Simulation summary

Formula & Space group & Case & Functional & Remark & Result \\
\hline
ordered BiSbS$_{1.5}$Te$_{1.5}$ & - & $\mathrm{Bi_{Te}}^{0}$ defect (next to 2 Bi and 1 Sb) in a sheet, 20-atom simulation cell & DFT-PBEsol & doubtful: the moment doesn't fit the electron count, so bands are partly filled on this k-mesh & net spin moment of the cell 0.603 μB; largest spin moment on one atom 0.058 μB \\
Fe$_{3}$Mn$_{3}$Ge$_{2}$ & P$\bar{6}$m2, No. 187 & $\mathrm{As_{Ge}}$ defect (site 1 of 2), 1 in every 6 substituted & r²SCAN+rVV10 & doubtful & net spin moment of the cell 54.93 μB \\
ZrV2Te6 & - & Bi substituting for Te (next to 2 V and 1 Zr) in a sheet, 1 in 18 & HISS & doubtful & net spin moment of the cell 11.22 μB \\
GeS2O8 & C2/m & N substituting for O (site 2 of 3), 1 in 24 & DFT (LDA) & - & net spin moment of the cell 1 μB; largest spin moment on one atom 0.286 μB \\
astatine & - & $\mathrm{Se_{At}}$ defect in a sheet, 1 in every 32 substituted & DFT-PBEsol & - & net spin moment of the cell 1 μB; largest spin moment on one atom 0.250 μB \\
NbTlBa$_{2}$O$_{6}$ & R$\bar{3}$, No. 148 & $\mathrm{Vac_{Ba}}^{0}$ defect, 40-atom simulation cell & DFT-PBEsol & - & net spin moment of the cell 2 μB; largest spin moment on one atom 0.119 μB \\
HfCaLi$_{2}$F$_{8}$ & I$\bar{4}$, No. 82 & $\mathrm{H_{i}}^{0}$ defect, 24-atom simulation cell & vdW-DF & - & net spin moment of the cell 1 μB \\
hexagonal InGaO3 & P63/mmc & Ni substituting for Ga, 1 in 8 & DFT-r2SCAN & - & net spin moment of the cell 1 μB; largest spin moment on one atom 0.797 μB \\
Cs$_{3}$H$_{2}$F & P$\bar{3}$m1, No. 164 & $\mathrm{Vac_{Cs}}^{0}$ defect (next to 6 H), 24-atom simulation cell & DFT (LDA) & - & net spin moment of the cell 0.995 μB; largest spin moment on one atom 0.036 μB \\
lanthanum stannate & Fd$\bar{3}$m, No. 227 & $\mathrm{Ta_{La}}$ defect, 1 in every 8 substituted & vdW-DF-C09 & doubtful: the moment doesn't fit the electron count, so bands are partly filled on this k-mesh & net spin moment of the cell 1.669 μB; largest spin moment on one atom 0.674 μB \\
RuY$_{6}$O$_{12}$ & R$\bar{3}$, No. 148 & $\mathrm{Vac_{O}}^{0}$ defect (next to 1 Ru), 38-atom simulation cell & DFT-HSE06 & - & net spin moment of the cell 6 μB; largest spin moment on one atom 1.940 μB \\
Cr$_{2}$NbSe$_{6}$ & - & $\mathrm{Vac_{Se}}^{0}$ defect (next to 2 Cr and 1 Nb) in a sheet, 27-atom simulation cell & DFT-r2SCAN & doubtful & net spin moment of the cell 16.55 μB \\
LaGaOS2 & Pbcm & As substituting for O, 1 in 8 & DFT (LDA) & - & net spin moment of the cell 1 μB; largest spin moment on one atom 0.478 μB \\
ZnN$_{6}$ & C2, No. 5 & $\mathrm{Au_{Zn}}$ defect, dopant: Au, 25% & DFT-r2SCAN & - & net spin moment of the cell 1 μB; largest spin moment on one atom 0.370 μB \\
aluminum(III) oxide & Pbcn, No. 60 & $\mathrm{Br_{O}}$ defect (site 1 of 2), 1 in every 24 substituted & DFT-PBEsol & doubtful & net spin moment of the cell 0.407 μB; largest spin moment on one atom 0.016 μB \\
MoLa$_{2}$O$_{6}$ & P2$_{1}$/c, No. 14 & $\mathrm{Nb_{Mo}}$ defect, 1 in every 4 substituted & r²SCAN+rVV10 & - & net spin moment of the cell 1 μB; largest spin moment on one atom 0.256 μB \\
magnesium monoxide & - & $\mathrm{Ga_{Mg}}$ defect, dopant: Ga, 12.5% & TASK & doubtful & net spin moment of the cell 0.915 μB; largest spin moment on one atom 0.394 μB \\
AlCrZnS$_{4}$ & Imma, No. 74 & $\mathrm{Cr_{Al}}^{0}$ defect, 28-atom simulation cell & DFT-PBEsol & - & net spin moment of the cell 15 μB; largest spin moment on one atom 2.747 μB \\
SrBiO3 & R3 & neutral Sr vacancy (site 1 of 2), 30-atom cell & TM & doubtful & net spin moment of the cell 0.250 μB; largest spin moment on one atom 0.041 μB \\
InScFr$_{2}$Br$_{6}$ & Fm$\bar{3}$m, No. 225 & $\mathrm{Zn_{In}}$ defect, 1 in every 4 substituted & DFT-PBEsol & doubtful: the moment doesn't fit the electron count, so bands are partly filled on this k-mesh & net spin moment of the cell 0.732 μB; largest spin moment on one atom 0.252 μB \\
LaLiC$_{2}$O$_{6}$ & C2/c, No. 15 & $\mathrm{Li_{La}}^{0}$ defect, 40-atom simulation cell & PBEsol+D3(BJ) & - & net spin moment of the cell 2 μB; largest spin moment on one atom 0.228 μB \\
Sr$_{2}$B$_{2}$S$_{5}$ & P1, No. 1 & $\mathrm{Ag_{Sr}}$ defect (8-fold site), 1 in every 8 substituted & DFT-r2SCAN & - & net spin moment of the cell 1 μB; largest spin moment on one atom 0.217 μB \\
In$_{3}$PAs$_{2}$ & P3m1, No. 156 & $\mathrm{Vac_{As}}^{0}$ defect (site 1 of 4), 48-atom simulation cell & r²SCAN+rVV10 & doubtful: the moment doesn't fit the electron count, so bands are partly filled on this k-mesh & net spin moment of the cell 0.556 μB; largest spin moment on one atom 0.039 μB \\
SrCuSeF & P4/nmm & Sb substituting for Se, 1 in 8 & r²SCAN+D3(BJ) & doubtful & net spin moment of the cell 0.333 μB; largest spin moment on one atom 0.051 μB \\
Rb2MgMnF6 & P4/mmm & neutral Rb interstitial, 30-atom cell & DFT-PBEsol & not the ground state & net spin moment of the cell 14.09 μB; largest spin moment on one atom 4.223 μB \\
MgCd2Se3 & Cm & As substituting for Se (site 2 of 6), 1 in 12 & DFT-r2SCAN & doubtful: the moment doesn't fit the electron count, so bands are partly filled on this k-mesh & net spin moment of the cell 0.778 μB; largest spin moment on one atom 0.280 μB \\
KN$_{2}$O$_{2}$SF$_{5}$ & P2$_{1}$/m, No. 11 & $\mathrm{P_{O}}$ defect (2-fold site), 1 in every 8 substituted & DFT (LDA) & - & net spin moment of the cell 1 μB; largest spin moment on one atom 0.967 μB \\
dicalcium manganate & Cmce, No. 64 & $\mathrm{Vac_{O}}^{0}$ defect (6-fold site), 28-atom simulation cell & DFT-r2SCAN & not the ground state & net spin moment of the cell 14 μB; largest spin moment on one atom 3.503 μB \\
ZnTe & F-43m & Ta substituting for Zn, 1 in 16 & r²SCAN+rVV10 & - & net spin moment of the cell 3 μB; largest spin moment on one atom 1.625 μB \\
MoNb$_{2}$O$_{8}$ & P1, No. 1 & $\mathrm{Zr_{Nb}}$ defect (site 2 of 2), 1 in every 6 substituted & optPBE-vdW & doubtful & net spin moment of the cell 0.162 μB; largest spin moment on one atom 0.022 μB \\
Ca2TiO4 & Fddd & neutral Ca vacancy, 28-atom cell & HLE16 & - & net spin moment of the cell 2 μB; largest spin moment on one atom 0.434 μB \\
BSiPN$_{4}$ & R3, No. 146 & $\mathrm{Vac_{N}}^{0}$ defect (3-fold site), 56-atom simulation cell & r²SCAN+rVV10 & - & net spin moment of the cell 1 μB; largest spin moment on one atom 0.110 μB \\